Simulation summary

According to r²SCAN, an O atom (bonded to 1 In, 1 Ga and 1 Zn; 2.79 Å from the defect) at interstitial H (charge -1; as a hydroxyl; nearest metals Ga at 2.5 Å, Ga at 2.5 Å, Zn at 2.6 Å, Zn at 3.0 Å and In at 3.3 Å) in amorphous InGaZnO4 (remark: not checked against measurements; a learned potential made the glass; it may ionize in a larger cell; metals trap two of the electrons, and in HSE06 such forms are almost never as stable as charge +1; includes a lasting rearrangement of the glass; without the cell's charged background, about 0.2 eV higher per unit of positive charge; with the core hole its sign may differ) has an initial-state oxygen 1s core-electron binding energy minus its mean value in the film without defects of -0.57 eV and an initial-state O 1s core-level binding energy shift relative to the same atom in the defect-free structure of -0.08 eV.